DFT results

At the HSE06 level, C_i near the SiO₂/Si₃N₄ interface (1.3 Å into the amorphous SiO2 from interface 2, bonded to 1 N + 1 O + 1 Si at charge +2, bonded to 1 O + 2 Si at charge -2) (remark: one site in one model; the defect moves or rebonds away from this site; this method missed its lab check) shows an ε(0/-1) − E_VBM, a-Si₃N₄ of 2.68 eV, an energy from the 0/-1 transition level up to the amorphous Si₃N₄ CBM of 1.76 eV, an ε(0/-1) − E_VBM, a-SiO₂ of 5.02 eV and an energy from the 0/-1 transition level up to the amorphous SiO₂ CBM of 2.45 eV.